Calculated properties

formula, case, method, remark, result
oxygen vacancy with an added hydrogen atom near the interface of SiO2 deposited on the polar faces of GaN, 1.2 Å from the Ga-face GaN (0001) interface (interface 1) into the amorphous SiO2, hybrid DFT (HSE06), one site in one model; the passivant doesn't stay bonded at the defect; includes a wider rearrangement of the stack; this method missed its lab check, energy of the +3/+1 transition level relative to the valence-band edge of GaN 1.63 eV
an N vacancy near the interface of Si3N4 on GaN(1-100), "5.2 Å into the amorphous Si3N4 from interface 2, at a site bonded to 3 Si", hybrid DFT (HSE06), one site in one model; a metastable level; its rebonding leaves an atom further out short of a bond; this method missed its lab check, "energy of the +3/+2 transition level relative to the valence-band edge of GaN 2.81 eV; trap level (+3/+2) below E_C of GaN 0.40 eV; trap energy E_T − E_V for the +3/+2 transition, with respect to the a-Si3N4 valence band 1.89 eV; (+3/+2) charge transition level below the CBM of amorphous Si3N4 2.56 eV; energy of the +2/+1 transition level relative to the valence-band edge of GaN 2.25 eV; trap level (+2/+1) below E_C of GaN 0.96 eV"